With PBEsol, we obtain for Ag₂V₃S₆Te (space group P6̄2m) (+1.2% [11̄00] uniaxial strain) a N(E) within ~0.4 eV of EF of 0.438 states/eV per atom, a total energy per atom referenced to zero strain of 1.069 meV atom⁻¹ and a stress along the uniaxial loading direction (positive for tension) of 1.714 GPa.
Calculations on Cr₃C (space group Pnma) with LDA yield a N(E) within ~0.4 eV of EF of 0.847 states/eV per atom.
Calculations on Pb₂CGe (space group P3m1) (P = 4 GPa) with LDA yield a N(E) within ~0.4 eV of EF of 0.367 states/eV per atom.
Calculations on InB₂As₃ (space group P6̄m2) (P = 4 GPa) with PBEsol+D3 yield a N(E) within ~0.4 eV of EF of 0.288 states/eV per atom.
With PBEsol, we obtain for Ta₄Ti₂C₃N₃ (space group P6̄2m) a N(E) within ~0.4 eV of EF of 0.687 states/eV per atom.
Calculations on NbW2MoSe8 (space group P-6m2) (-4.5% biaxial strain in the (0001) plane) with PBE yield a N(E) within ~0.4 eV of EF of 0.264 states/eV per atom.
With r²SCAN, we obtain for Mn2FeTe3 (space group R32) (-2.25% biaxial strain in the (0001) plane) a N(E) within ~0.4 eV of EF of 0.661 states/eV per atom, a spin polarisation near the Fermi level of -17.32 % and a maximum local spin moment of 4.043 μB.
Calculations on hexagonal Laves phase YOs₂ with LAK yield a N(E) within ~0.4 eV of EF of 0.843 states/eV per atom.
Calculations on WP2 (space group Pa-3) with PBEsol yield a N(E) within ~0.4 eV of EF of 1.292 states/eV per atom.
Calculations on WNb₃S₇Se (space group P3m1) (P = 6 GPa) with GFN1-xTB (tight binding) yield a N(E) within ~0.4 eV of EF of 0.767 states/eV per atom.
With LDA (VWN), we obtain for CaMn2Pb2 (space group I4/mmm) (spins ferromagnetic) a N(E) within ~0.4 eV of EF of 0.855 states/eV per atom, a spin polarisation near the Fermi level of -34.46 % and a maximum local spin moment of 3.601 μB.
With PBE, we obtain for V2WMoSe8 (space group P-6m2) (on the lattice of V2WMoS8) a N(E) within ~0.4 eV of EF of 0.350 states/eV per atom, a spin polarisation near the Fermi level of -11.73 % and a maximum local spin moment of 0.795 μB.
Calculations on Au4Ga4S3Se5 (space group P3m1) with PBE+D3(BJ) yield a N(E) within ~0.4 eV of EF of 0.486 states/eV per atom.
Calculations on Sn₂W₂Se₅Te₃ (space group P3m1) with LDA+SOC yield a N(E) within ~0.4 eV of EF of 0.338 states/eV per atom.
With PBE, we obtain for RuCo₄Si₁₀ (space group R3̄m) a N(E) within ~0.4 eV of EF of 0.373 states/eV per atom.
Calculations on WMo3C4 (space group P63/mmc) (+2.4% biaxial strain in the (0001) plane, other dimensions held) with r²SCAN yield a N(E) within ~0.4 eV of EF of 0.371 states/eV per atom, a total energy per atom referenced to zero strain of 27.97 meV atom⁻¹ and a mean in-plane stress (negative in compression) of 16.91 GPa.
With PBE, we obtain for TiRh₂CuAl₈ (space group Cmmm) a N(E) within ~0.4 eV of EF of 0.385 states/eV per atom.
Calculations on In₂GaAlO₄ (space group P312) with optB88-vdW (remark: doubtful) yield a N(E) within ~0.4 eV of EF of 0.046 states/eV per atom.
With LAK, we obtain for NbMo₃Se₈ (space group Pmm2) (biaxial ε∥ = -2.25%, (001) plane) (remark: doubtful) a N(E) within ~0.4 eV of EF of 0.248 states/eV per atom.
Calculations on Ti5SnAs6 (space group C2/m) with PBE yield a N(E) within ~0.4 eV of EF of 0.624 states/eV per atom.
With PBEsol, we obtain for Fe2GeS4 (space group Fd-3m) a N(E) within ~0.4 eV of EF of 0.541 states/eV per atom.
With AM05, we obtain for Ti₂NbVS₈ (space group Pmmm) (shear strain of +1.5% between the [010] and [100] directions) a N(E) within ~0.4 eV of EF of 0.479 states/eV per atom and a maximum local spin moment of 0.002 μB.
With PBE+D3(BJ), we obtain for NbW₃S₄Se₄ (space group P3m1) a N(E) within ~0.4 eV of EF of 0.207 states/eV per atom.
Calculations on HfW₂TiO₈ (space group Cmmm) (+0.5% [001] uniaxial strain) with r2SCAN+rVV10 yield a N(E) within ~0.4 eV of EF of 0.378 states/eV per atom.
Calculations on tungsten ditelluride (space group Pmn2₁) (+1% [010] uniaxial strain) with vdW-DF-C09 yield a N(E) within ~0.4 eV of EF of 0.287 states/eV per atom.
With r²SCAN, we obtain for Fe₃CoPt₃Ni₅ (space group Pmm2) a N(E) within ~0.4 eV of EF of 0.578 states/eV per atom, a spin polarisation near the Fermi level of -50.54 % and a maximum local spin moment of 3.256 μB.
Calculations on Pb₃C₂Ge (space group Pm) with r2SCAN+rVV10 yield a N(E) within ~0.4 eV of EF of 0.189 states/eV per atom.
Calculations on TaNbW₂S₄Se₄ (space group P6̄m2) (biaxial ε∥ = +0.8%, (0001) plane) with PBE+D3(BJ) yield a N(E) within ~0.4 eV of EF of 0.407 states/eV per atom, a total energy per atom referenced to zero strain of 1.769 meV atom⁻¹ and a mean in-plane stress (negative in compression) of 1.912 GPa.
Calculations on Ti5TaAl2C4 (space group P3m1) (+2.4% biaxial strain in the (0001) plane) with PBEsol yield a N(E) within ~0.4 eV of EF of 0.315 states/eV per atom, a total energy per atom referenced to zero strain of 17.23 meV atom⁻¹ and a mean in-plane stress (negative in compression) of 9.076 GPa.
With LDA, we obtain for Ta₃AlC₂ MAX phase (-3% [0001] uniaxial strain) a N(E) within ~0.4 eV of EF of 0.235 states/eV per atom, a total energy per atom referenced to zero strain of 12.59 meV atom⁻¹ and a stress along the uniaxial loading direction (positive for tension) of -9.582 GPa.
Calculations on Ti₄W₃IrSi₈ (space group Pm) (+3% [010] uniaxial strain) with PBEsol yield a N(E) within ~0.4 eV of EF of 0.600 states/eV per atom, a total energy per atom referenced to zero strain of 6.272 meV atom⁻¹ and a stress along the uniaxial loading direction (positive for tension) of 5.219 GPa.
With WC, we obtain for Au₅CuSn₆ (space group P3̄m1) a N(E) within ~0.4 eV of EF of 0.325 states/eV per atom.